Calculated properties

| Compound | Symmetry | Method | Mean atomic volume [Å³/atom] |
|---|---|---|---|
| Fe4ScP2 | P42/mnm, #136 | MACE-MPA-0 (machine-learned potential) | 12.2 |
| Ga5Al7 | C2/m | MACE-MPA-0 (machine-learned potential) | 17.2 |
| SnLu2Te | I-42d, #122 | OFR2 | 38.1 |
| Cr4CuZnSe8 | F-43m, #216 | DFT (PBEsol) | 19.6 |